DFT-PBEsol gives InAl2As3 [Imm2] (-1.2% biaxial strain in the (001) plane) a min. optical phonon freq. at Γ (imag. as negative) of 63.28 cm-1, a mean κ$_{lat}$ (T = 300 K) of 19.38 W/mK and an isotopically pure lattice thermal conductivity κ$_{pure}$ at 300 K, averaged over x, y and z of 19.41 W/mK.
OFR2 gives rhombohedral CoPt$_3$ [R$\bar{3}$m, rhombohedral] a density of states N(E) averaged over approximately E$_F$ ± 0.2 eV of 1.095 states/eV per atom, an average band velocity magnitude at E$_F$ of 4.173 10⁵ m/s, a spin polarization ratio near the Fermi energy of -19.34 % and a largest single-site spin moment (m$_{max}$) of 2.032 μB. Experimentally, CoPt3 (L1_2 ordered, Pm-3m) has an ordered moment of 1.64 μB (for Co, bulk, chemically ordered, polarized neutron scattering).
DFT-r2SCAN predicts that AgAlSTe [I212121] has a cell volume per atom of 25.6 A^3/atom.
DFT-PBEsol predicts that tetragonal Ta$_3$Ru [P4/mmm, tetragonal] has an intrinsic resistivity at 300 K of 7.9 μΩ cm.